Computed values

Q: What does DFT (r2SCAN) give for 211 MAX phase Nb2AlC (10-10) (film 8.1 angstroms in thickness)?
A: The work function φ is 4.19 eV.

Task: estimate the DFT-PBEsol result for NiAs-type nickel monotelluride (11-20) (film 7.9 angstroms in thickness).
Answer: work function φ 4.63 eV

Q: What does DFT-PBE give for a film, in (11-20) orientation, of strontium disilicide (thickness of about 10 Å, with substitution of the outermost Sr by La)?
A: The work function φ is 3.81 eV.

Task: estimate the AM05 result for a film, in (001) orientation, of Fe-Ni compound Fe2Ni3 (t_film ≈ 13 Å, surface ∥ parent {110}_cubic, outermost Ni → Pt).
Answer: work function φ 4.80 eV

Task: estimate the DFT-PBEsol result for the (10-10) surface of TaNb2N3 (R32) (5.9 Å film).
Answer: work function φ 4.13 eV

Task: estimate the revPBE result for the (001) surface plane of W-Re compound W2Re (Fmmm) (film 6.6 angstroms in thickness).
Answer: work function φ 4.48 eV

Task: estimate the DFT-PBE result for FeB-type titanium monosilicide (010) (film 5.4 angstroms in thickness).
Answer: work function φ 4.16 eV

Q: What does DFT-PBE give for the (110) surface plane of Ta-Ru-Al compound TaRu2Al (P4/mmm) (film 4.4 angstroms in thickness)?
A: The work function φ is 4.63 eV.